DFT results

1. tantalum vanadium silicide TaVSi2 (P2/m): PBEsol (remark: without LO-TO splitting) highest optical phonon frequency at Γ 414 cm^-1
2. zirconium germanide Zr2Ge (I4/mcm): HISS bulk modulus 136 GPa
3. La6InAgZn4 intermetallic (I4/mmm): MACE-MPA-0 (machine-learned potential) single-crystal elastic constant C44 30.44 GPa, Hill-averaged Poisson ratio 0.297, v_L (polycrystal) 3.322 km/s, isotropic aggregate V_S 1.786 km/s, Debye characteristic temperature from elastic data 196.2 K
4. zirconium tantalum tin telluride ZrTaSnTe6 (P3m1): rVV10 single-crystal elastic constant C33 38.05 GPa, single-crystal elastic constant C44 8.50 GPa, Hill-averaged Poisson ratio 0.302
5. In2Au2Pd intermetallic (P-3m1): revTPSS theoretical energy gap 0.00 eV
6. AgCuHgSnS4 (I-4), (100) plane strained biaxially by +1%: MACE-MPA-0 (machine-learned potential) frequency of the lowest Γ-point optical mode (negative values denote imaginary frequencies) 34.97 cm^-1
7. Al8PAs5Sb2 (R3m): PBEsol E_f -0.34 eV per atom
8. ordered CaGe0.5Si0.5N2 (I-4): MACE-MPA-0+D3(BJ) (machine-learned potential) single-crystal elastic constant C44 92.30 GPa, Hill-averaged Poisson ratio 0.296, v_L (polycrystal) 7.399 km/s, isotropic aggregate V_S 3.980 km/s, Debye characteristic temperature from elastic data 570.4 K
9. Ga2SeS (R3m): rVV10 frequency of the lowest Γ-point optical mode (negative values denote imaginary frequencies) 21.16 cm^-1
10. Zr2SiGeO8 (I-4): PET-OMAD-S (machine-learned potential) arithmetic mean of the Voigt and Reuss shear moduli 92.24 GPa, Young's modulus (Voigt–Reuss–Hill average) 243.5 GPa, frequency of the highest optical mode at Γ in the computed cell 832.0 cm^-1, mixing energy relative to ZrGeO4 and ZrSiO4 in the I41/a structure 4.860 meV atom⁻¹, Hill-averaged Poisson ratio 0.320, v_L (polycrystal) 7.858 km/s
11. trigonal selenium, uniaxially strained by +1.5% along [1-100]: r2SCAN+D3(BJ) (remark: doubtful: it relaxed to a cell whose proportions differ from the given one's by over 8%) strain energy per atom 0.191 meV atom⁻¹, axial stress under uniaxial loading (tensile positive) 0.148 GPa
12. Ba2Sr2CuPdO4Se2 (I-4m2): LDA (remark: doubtful: it includes the strain energy of another functional's geometry) E_f -1.96 eV per atom
13. CoPtAl2 intermetallic (Pmc21), cell parameters taken from CoCuAl2: r2SCAN DOS near E_F (about ±0.2 eV) 0.231 states/eV per atom, spin polarisation of the electronic states near the Fermi level 22.62 %, maximum spin magnetic moment on a single atom 1.285 μB
14. BeZn4SeTe4 (R3m): HISS+SOC theoretical energy gap 1.83 eV
15. CrAu4 intermetallic (I4/m): r2SCAN (remark: not the ground state) crystallographic density D_x 16.29 g/cc, mean nearest-neighbour (NN) spacing 2.868 Å, length of lattice vector a 6.477 Å, cell parameter along the c axis 4.083 Å, mean distance d_avg of the 12 nearest atoms from the Cr site 2.886 Å
16. TaNbCo3Ag intermetallic (R3m): LDA DOS near E_F (about ±0.2 eV) 1.146 states/eV per atom
17. silver copper gold phosphide Ag4CuAu3P4 (I-42m): PBEsol E_f 0.18 eV per atom
18. KHI2 (I4/mcm), (001) plane strained biaxially by -1.5%: HSE06 V/N 35.4 A^3/atom
19. MgCd2S3 (P-3m1), -0.5% biaxial strain in the (0001) plane: r2SCAN V/N 19.3 A^3/atom
20. calcium zinc oxide Ca4ZnO5 (I4), strained +5.4% in shear between [001] and [110]: PBEsol (remark: without LO-TO splitting) highest optical phonon frequency at Γ 440 cm^-1
21. Ta4GeSn3 (P-43m): PET-OMat-S (machine-learned potential) (remark: without LO-TO splitting) highest optical phonon frequency at Γ 240 cm^-1
22. NiCu (Amm2): r2SCAN crystallographic density D_x 9.282 g/cc, mean nearest-neighbour (NN) spacing 2.454 Å, length of lattice vector a 4.099 Å, b-axis length 7.459 Å, cell parameter along the c axis 4.292 Å, mean distance d_avg of the 12 nearest atoms from the Ni site 2.489 Å
23. ordered Mg0.25Cd0.25Zn0.5Se (P-42m): HISS theoretical energy gap 2.78 eV
24. tantalum germanide Ta2Ge (I4/mcm): mBEEF V/N 16.3 A^3/atom
25. Lu6TeS12 (R-3): SevenNet-0 (machine-learned potential) V/N 22.9 A^3/atom
26. B2 cobalt monosilicide, (001) plane strained biaxially by -2.25%: rSCAN magnetic moment per atom 0.38 μ_B/atom
27. Y2PdTe (R-3m): PBEsol ρ(300 K) 62.6 μΩ-cm
28. ordered CaSe0.8Te0.2 (I4/m): LDA direction-averaged hole mass m_h (harmonic mean) 0.369 m₀
29. In2BNAs2 (P3m1): PBEsol V/N 18.7 A^3/atom
30. CaBiS2Br (C2/m), +3% biaxial strain in the (010) plane: PBEsol frequency of the lowest Γ-point optical mode (negative values denote imaginary frequencies) 30.19 cm^-1, mean clamped-ion dielectric constant 6.142, zero-frequency electronic refractive index (directional average) 2.478
31. zirconium palladium silicide ZrPdSi (P-6m2): HSE06 E_f -1.01 eV per atom
32. IrAl5 (I4/mcm): r2SCAN+rVV10 V/N 16.5 A^3/atom